Calculated properties

Tersoff (force field) predicts that hexagonal ordered Si<sub>0.5</sub>Ge<sub>0.5</sub> in P6<sub>3</sub>mc, #186 ((10-10)-plane biaxial strain: -0.5%) has an atomic volume of 21.1 A^3/atom.
PET-OMAD-S (machine-learned potential) predicts that rhombohedral Ga<sub>2</sub>In<sub>3</sub>B<sub>2</sub>N<sub>7</sub> in R3m, #160 has an atomic volume of 11.5 A^3/atom.
r2SCAN gives cubic Cr<sub>4</sub>NbSc in F-43m, #216 an atomic volume of 14.1 A^3/atom.
PET-OMAD-S (machine-learned potential) gives trigonal AgYSeS in P3m1, #156 (3/3 superlattice) an atomic volume of 23.7 A^3/atom.